With r²SCAN, we obtain for Ca2RuZn3 [R-3m] a Ru 4d orbital occupancy per atom of 8.1, an occupied Ru 4d band center relative to the Fermi level of -1.64 eV, a Zn 3d orbital occupancy per atom of 10 and an occupied Zn 3d band center relative to the Fermi level of -7.37 eV. Calculations on orthorhombic Al3RhMg [Pnma, #62] with r²SCAN yield a rhodium 4d density of states at the Fermi energy per eV per rhodium atom of 0.31 and an aluminum 3p density of states at the Fermi energy per eV per aluminum atom of 0.32. Calculations on rhombohedral W3ZrRb2O12 [R-3m, #166] with r²SCAN yield an O 2p orbital occupancy per atom of 4.9 and an O 2p-band center vs. VBM (occupied states) of -2.18 eV. Calculations on trigonal MgCaSrF6 [P-31c, #163] with r²SCAN yield an average volume per atom of 15.2 Å³/atom.